compound  symmetry  system  theory  remark  result
dissociation of adsorbed SiHBr2 into adsorbed SiHBr and Br on Si/Ti-terminated C54 TiSi2(131) (a < b < c setting)  -  -  rev-vdW-DF2  this method missed its lab check  barrier height from the adsorbed reactant to the transition state 0.04 eV
Ag (metallic silver)  Fm-3m, no. 225  isolated [110] nanowire with a diameter of 1.32 nm, made, 23-atom repeat unit, axial transport at 300 K, atomic-sphere projection  r²SCAN  -  fraction of the ballistic conductance carried by undercoordinated atoms 62.0 %
amorphous indium gallium zinc oxide with an atomic ratio of In:Ga:Zn = 1:2:1  -  O atom (bonded to 1 In and 2 Ga; 3.26 Å from the defect) at an O vacancy (charge 0; the missing O was bonded to 1 In, 2 Ga and 1 Zn; nearest metals Ga at 1.6 Å, In at 1.6 Å, Zn at 1.9 Å, Ga at 3.2 Å and Ga at 3.2 Å)  r²SCAN  such values missed their lab check; a learned potential made the glass; includes a lasting rearrangement of the glass  nuclear quadrupole coupling constant C_Q of ¹⁷O 5.61 MHz; EFG asymmetry parameter η 0.31
t-phase ZrO2 (space group P42/nmc) with 6.25 cation% Ge  -  coherent with the (001) plane of the polar phase at -2% biaxial strain, in its own most stable orientation, one SQS supercell (Zr30Ge2O64)  r2SCAN+rVV10  this method missed its lab check  energy relative to the polar o-phase (Pca2_1) film -25.4 meV per formula unit
gas-phase dissociative electron attachment e⁻ + IrCp(C2Me2)(CO) → IrCp(CO)⁻ + MeC≡CMe  -  C2Me2: 2-butyne  ωB97M-V//ωB97X-D3(BJ)  not checked against measurements  thermochemical reaction threshold ΔE(0 K) 0.93 eV
Pca21-phase Hf0.5Zr0.5O2 doped with 6.25% La and 3.12% Ti (cation-site basis) and containing 1.56% compensating O vacancies (O-site basis)  -  fully relaxed, one Zr15Hf14La2TiO63 SQS, uniform switching through the tetragonal P4_2/nmc structure  r²SCAN  the same calculation in r2SCAN+rVV10 missed its lab check; real films switch at far lower fields  intrinsic E_c from the steepest slope of the path (forward) 10.9 MV/cm; backward intrinsic coercive field (maximum-slope estimate from the switching path) 6.4 MV/cm
Si(111) whose top-layer Si atoms each carry one H  -  etch step (*Si)GeI3 + HCl(g) → *SiH + GeI3Cl(g) (HCl breaking the last Ge-Si back bond), in-plane supercell area: 1.15 nm2  HSE06-D3(BJ)//r2SCAN+rVV10  not checked against measurements  energy of adsorption before the reaction step (negative if bound) -0.28 eV; net reaction energy including product desorption, relative to the separated reactants 0.56 eV; reaction energy with products still adsorbed, relative to the separated reactants 0.12 eV; desorption energy of the gaseous reaction product 0.44 eV
IrAl  Pm-3m  free-standing 0.45 nm thick (100) film, 3 atomic layers, both faces Al-terminated, 300 K, current along [010]  PBEsol + non-self-consistent spin-orbit coupling on rescaled r2SCAN geometries  not checked against measurements  ballistic electrical conductance per unit transverse length 5.51 G₀/nm; ballistic conductance per unit cross-sectional area 0.951 ×10¹⁵ S/m²; specific ballistic conductance (G/A) divided by its bulk value 2.92; σ/σ_bulk (same constant τ) 1.79
polar Pca2₁ HfO2 with cation-site fractions of 12.5% Gd and 12.5% Ta  -  σ = 0, one Hf24Gd4Ta4O64 SQS supercell, coherent polarization reversal with polar/spacer layer exchange  r²SCAN  the same calculation in r2SCAN+rVV10 missed its lab check; another path to the same state is lower; real films switch at far lower fields  intrinsic E_c from the steepest slope of the path (forward) 8.3 MV/cm; backward intrinsic coercive field (maximum-slope estimate from the switching path) 15.8 MV/cm
graphite(0001)  -  one impact of a neutral 36 eV Ar atom, incident along the normal, aimed at a point 0.1 Å from the middle of the widest gap between the top atoms, on a line that passes 1.32 Å from C at the top and 1.36 Å from C at the top, slab at 0 K, depths below the host's highest atom, negative above it  r2SCAN molecular dynamics  one trajectory, not a mean  distance from the projectile to the nearest atom at 59.1 fs 2.75 Å; distance from the projectile to the nearest atom at 76.5 fs 2.92 Å; distance from the projectile to the nearest atom at 92.1 fs 3.28 Å; distance from the projectile to the nearest atom at 107.7 fs 3.80 Å
Mo((CH3)3CN)(NH) adsorbed on Mo/N-terminated β-Mo2N(001)  -  -  RPBE//rev-vdW-DF2  the same calculation in rev-vdW-DF2 missed its lab check; the program warned about an electronic state  formation energy w.r.t. Mo(s) + CH4(g) + NH3(g) + H2(g) 3.60 eV
MgCp2 adsorbed on AlN(0001), with NH2 on three in four of the top Al atoms and NH3 on the rest  -  adsorbed without dissociation, 1.00/nm²  r2SCAN+rVV10  the slab has an unscreened polarization field  smallest interatomic distance between non-bonded adsorbate H and surface N atoms 2.62 Å; largest Δd(Mg-C) on adsorption 0.013 Å